Calculated properties

We ran HSE06 on a (100)-oriented surface of TlHfSe<sub>2</sub>Cl (space group P2<sub>1</sub>/m) (8.2 Å film) and found that its computed lowest direct band-gap energy E<sub>dir</sub> is 2.368 eV.

When neutral antisite tellurium on the selenium sublattice (site 1 of 3) in Nb<sub>2</sub>Se<sub>3</sub>Te (space group P-6m2) (36-atom cell) is calculated with HSE06+D3(BJ), the N(E) within ~0.4 eV of E<sub>F</sub> is 0.670 states/eV per atom.